Computed values

| Crystal | Space group | System | Functional | Remark | Kink formation energy [meV] | Mean distance between thermal kinks (estimated at 25 °C for independent kinks) [nm] | Mean distance between thermal kinks (estimated at 200 °C for independent kinks) [nm] | Mean distance between thermal kinks (estimated at 400 °C for independent kinks) [nm] |
|---|---|---|---|---|---|---|---|---|
| cubic tantalum metal (Ta) | Im-3m | kink in a step parallel to the [001] direction on the (110) facet, from the unreconstructed (14 7 -1) vicinal surface, kink spacing 11.5 Å, terrace width 7.0 Å | RPBE on rescaled PBEsol geometries | the same calculation in r2SCAN+rVV10 missed its lab check | 262 | 4300 | 100 | 15 |